First-principles data

an isolated pair of neutral Rb and Zr atoms (lowest electronic state found, relative to the separate atoms) was studied in scalar-relativistic ωB97M-V (remark: not checked against measurements), where its interaction energy (1.3 Å apart) equals 63.89 eV, its interaction energy (1.4 Å apart) equals 43.99 eV, its interaction energy (1.5 Å apart) equals 30.54 eV, its interaction energy (1.6 Å apart) equals 21.19 eV, its interaction energy (1.8 Å apart) equals 10.02 eV and its interaction energy (2 Å apart) equals 4.635 eV.

the gas-phase reaction Al(CH3)2I → Al(CH3)I + CH3 was studied in a collision-limit estimate on ωB97M-V//PBE0-D3(BJ) with Lindemann falloff (remark: not checked against measurements), where its log10 of an upper bound on the rate constant in s⁻¹ (300 °C, in 100 Pa of N2) equals -13.7.

Within binary-encounter-Bethe (BEB) theory on Hartree-Fock orbitals with an ωB97M-V threshold, gaseous SiMe(OSiH3) (name: methyl(siloxo)silicon) (remark: not checked against measurements) is found to have an electron-impact ionization rate coefficient (Maxwellian electrons, kT = 2 eV) of 4.9e-16 m³/s, an electron-impact ionization rate coefficient (Maxwellian electrons, kT = 3 eV) of 3.1e-15 m³/s, an electron-impact ionization rate coefficient (Maxwellian electrons, kT = 5 eV) of 1.8e-14 m³/s and an electron-impact ionization rate coefficient (Maxwellian electrons, kT = 10 eV) of 8.5e-14 m³/s.

An ordered monolayer of the carboxylic acid C19H38O2 (R-COOH → RCOO* + ½ H2, R = octadecyl) on W(110) (clean surface) was studied in BEEF-vdW on rev-vdW-DF2 geometries (remark: not checked against measurements; a small difference, which magnifies errors; at one density or more, a carboxylate has bent over, and binds through its carbon too), where its reaction energy per added molecule (on going from 3.54 to 4.04 per nm², negative if favourable) equals -2.3 eV.

Within binary-encounter-Bethe (BEB) theory on Hartree-Fock orbitals with an ωB97M-V threshold, gaseous Ta(NtBu)Br (name: bromo(tert-butylimido)tantalum) (remark: not checked against measurements; Hartree-Fock's electronic state may differ from DFT's; a ground state's spin is unsure; spin-contaminated) is found to have a total electron-impact ionization cross section at 50 eV of 20.9 Å², a total electron-impact ionization cross section at 70 eV of 21.7 Å², a total electron-impact ionization cross section at 100 eV of 20.8 Å², a total electron-impact ionization cross section at 200 eV of 16.2 Å², a total electron-impact ionization cross section at 500 eV of 9.37 Å² and a total electron-impact ionization cross section at 1000 eV of 5.65 Å².

Within r2SCAN, the O_{i}-O_{i} associate in germanium (Ge) (at the measured lattice, charge 0, Cs symmetry, local vibrational mode: the highest of 4, shared by the defect's O and O) is found to have an isotope shift of the harmonic wavenumber (¹⁸O in place of ¹⁶O at both of the defect's O) of -42.2 cm-1.

Within r2SCAN with HSE06 band edges, the point defect Ru_{i} in fluorite calcium fluoride (remark: a lower state may be missing; less sure for a partly filled d or f shell; an unsure finite-size correction; a charge may not be stable; the host's gap may be too narrow) is found to have a transition level above valence band (-2/-3) of 9.07 eV and a transition level below conduction band (-2/-3) of 0.37 eV.

Se on O's site in monoclinic HfO2 (P21/c) (on the O site with 3 Hf neighbours at a mean 2.08 Å, net spin 0 μB at charge +4 and 1 μB at charge +3, in a metastable form at charge +4) was studied in HISS (remark: it has rearranged away from the named sites; one charge is never the lowest (negative U); such values missed their lab check), where its emission width at 0 K (electron capture at charge +4) equals 0.55 eV.

the P21/c monoclinic phase of ZrO2 with Sc dopants on 12.5% of cation sites and Ta co-dopants on 12.5% (zero external stress, random alloy modelled by one Zr24Sc4Ta4O64 SQS) was studied in HSE06 (remark: not checked against measurements), where its shortest edge of the pseudocubic cell equals 5.118 Å, its middle edge of the pseudocubic cell equals 5.167 Å and its longest edge of the pseudocubic cell equals 5.297 Å.

Within HSE06, Ti on In's site in zinc-blende InSb (F-43m) (remark: this method missed its lab check) is found to have an only stable charge of 0.00 e.

The reaction N-H* + HfCp2Me2 → N-Hf(C5H5)2Me* + CH4 (HfCp2Me2 = bis(cyclopentadienyl)dimethylhafnium) at a full inhibitor layer of acetic acid (bound by AcOH + NH2* → C2H3O2* + NH3; 4.3 per nm²), less one molecule per cell, on NH2/NH-terminated amorphous Si3N4 (4.3 NH2/nm², 4.3 NH/nm²) (10 Pa gas pressure, 1.16 nm² cell) was studied in transition-state theory on rev-vdW-DF2//r2SCAN+rVV10 (remark: not checked against measurements; its edge-sharing tetrahedra may be unusually reactive; one patch of a glass that a learned potential made; the slab has a lower form; with estimated vibrations), where its log10 of the net rate per site in s⁻¹, ignoring competing reactions (150 °C) equals -14.0, its log10 of the net rate per site in s⁻¹, ignoring competing reactions (250 °C) equals -12.0 and its log10 of the net rate per site in s⁻¹, ignoring competing reactions (350 °C) equals -10.6.

gaseous CH2C≡CH (name: propargyl radical) was studied in ωB97X-D3(BJ), where its Hirshfeld charge on the CH2 group equals 0.07 e, its Hirshfeld charge on the C atom that bears no H equals -0.08 e, its Hirshfeld charge on the CH group equals 0.01 e, its Hirshfeld spin population on the CH2 group equals 0.62, its Hirshfeld spin population on the C atom that bears no H equals -0.02 and its Hirshfeld spin population on the CH group equals 0.40.